DD-RSH-CAM run on ordered Mg0.25Zn0.75Se (space group P-43m, #215), point defect Hf(Mg), alloy with an ordered atomic arrangement finished: nearest-neighbor Hf-Se distance (charge state +2) = 2.51 Å, Δr(Hf) from the lattice site, q = +2 = 0.01 Å, nearest-neighbor Hf-Se distance (charge state +1) = 2.58 Å, Δr(Hf) from the lattice site, q = +1 = 0.00 Å, nearest-neighbor Hf-Se distance (charge state 0) = 2.61 Å, Δr(Hf) from the lattice site, q = 0 = 0.01 Å